Computed values

[rSCAN] SiSn (P3m1), Ga replacing Si (GaSi) (next to 1 Si and 3 Sn), 1 in 12 (remark: doubtful: it includes the strain energy of another functional's geometry): energy of substitution = -0.25 eV
[rev-vdW-DF2] WMoTe4 (P-6m2), Sc replacing Mo (ScMo), 1 in 4 (remark: doubtful): energy of substitution = -0.42 eV
[RPBE] GeSi2N4 (P21/m), Ga substituting for Ge, 1 in 4 (remark: doubtful: it includes the strain energy of another functional's geometry): energy of substitution = 1.08 eV
[PBE+D3(BJ)] Nb4Se7Te (P3m1), Sb replacing Nb (SbNb) (site 4 of 4), 1 in 12: energy of substitution = 3.35 eV
[PET-OMat-S (machine-learned potential)] Ag2InGaTe4 (I-4), Ti substituting for Ga, 1 in 5: energy of substitution = -0.17 eV
[r²SCAN] FePdSi4 (R-3m), Ag replacing Pd (AgPd), 1 in 4: energy of substitution = 2.13 eV
[PET-OMat-S (machine-learned potential)] NiCuAl3 (P-3m1), Au replacing Cu (AuCu), 1 in 6: energy of substitution = -0.17 eV
[PBEsol] InGaP2 (P3m1), Si substituting for In (site 1 of 2), 1 in 8 (remark: doubtful): energy of substitution = 0.59 eV
[PET-OMat-S (machine-learned potential)] vaesite (NiS2), Sn replacing Ni (SnNi), 1 in 8: energy of substitution = 1.24 eV
[optB86b-vdW] Mo2S3Se (P3m1), P substituting for S (site 3 of 3), 1 in 12 (remark: doubtful: it includes the strain energy of another functional's geometry): energy of substitution = 1.73 eV
[PET-MAD-S 1.6 (machine-learned potential)] Hf4CN3 (Pm-3m), Ti replacing Hf (TiHf) (next to 6 N), 1 in 16: energy of substitution = -0.02 eV
[PBEsol] Ca2CuO2Br2, S replacing Br (SBr) in a sheet, 1 in 8: energy of substitution = 1.82 eV
[PET-OMAD-S (machine-learned potential)] SnSi5C6 (P3m1), N replacing C (NC) (site 6 of 6), 1 in 24: energy of substitution = -1.15 eV
[LDA] InGaAl2P4 (Pm), Hg replacing In (HgIn), 1 in 4 (remark: doubtful: it includes the strain energy of another functional's geometry): energy of substitution = 1.37 eV
[PBE] WTaTe4 (P-6m2), Fe replacing W (FeW), 1 in 4 (remark: doubtful: it includes the strain energy of another functional's geometry): energy of substitution = 0.81 eV
[PET-MAD-S 1.6 (machine-learned potential)] LaAlTe3 (I-4m2), Ba replacing La (BaLa), 1 in 5: energy of substitution = 0.46 eV
[PBEsol] NaScO2 (R-3m), Mg substituting for Na, under +4.5% of biaxial strain in the (0001) plane, 1 in 7: energy of substitution = 1.06 eV
[r²SCAN] MgCd3Te4 (R3m), In replacing Cd (InCd) (site 2 of 3), 1 in 12 (remark: doubtful: it includes the strain energy of another functional's geometry): energy of substitution = 1.08 eV
[LDA] tetragonal ZrOS (P4/nmm), Lu substituting for Zr, 1 in 8 (remark: doubtful: it includes the strain energy of another functional's geometry): energy of substitution = 0.66 eV
[r²SCAN] WMo3Te8 (Pm), Sb replacing Te (SbTe) (site 1 of 8), 1 in 16 (remark: doubtful: it includes the strain energy of another functional's geometry): energy of substitution = 0.98 eV
[PBEsol] Sr2CrO4Cl (Pbcm), Br replacing Cl (BrCl), 1 in 4: energy of substitution = 0.40 eV
[r²SCAN] C15 ZrV2, Ti replacing Zr (Ti_{Zr}), 1 in 8: energy of substitution = 0.07 eV
[revPBE] GeSi2C2Sn (I-4m2), Ga replacing Ge (GaGe), 1 in 5 (remark: doubtful: it includes the strain energy of another functional's geometry): energy of substitution = 0.29 eV
[SevenNet-l3i5 (machine-learned potential)] Al2SbAs (P-4m2), Se substituting for As, 1 in 8: energy of substitution = 0.02 eV
[AM05] BaHfAl4 (F-43m), Zr replacing Hf (ZrHf), 1 in 4 (remark: doubtful: it includes the strain energy of another functional's geometry): energy of substitution = -0.51 eV
[PET-OMat-S+D3(BJ) (machine-learned potential)] Si2N2O (Cmc2_1), S replacing N (SN), 1 in 16: energy of substitution = 3.47 eV
[optB86b-vdW] Mg2GeHfO6 (R3), Al replacing Hf (AlHf), 1 in 4 (remark: doubtful: it includes the strain energy of another functional's geometry): energy of substitution = 3.95 eV
[PET-OMat-S (machine-learned potential)] GaAlO3 (R3c), In replacing Ga (InGa), 1 in 8: energy of substitution = 1.23 eV
[r²SCAN] InGaAsSb (R3m), Ge replacing Sb (GeSb), 1 in 7: energy of substitution = 0.51 eV
[PBEsol] fluorite-type CoSi2 (Fm-3m), Sb substituting for Si, 1 in 16: energy of substitution = 1.71 eV
[LDA] Mg2GeSiN4 (Pc), S replacing N (SN) (site 1 of 4), 1 in 16: energy of substitution = 3.39 eV
[MACE-MPA-0 (machine-learned potential)] InGa5As3Sb3 (P3m1), Se substituting for Sb (site 2 of 3), 1 in 9: energy of substitution = -0.41 eV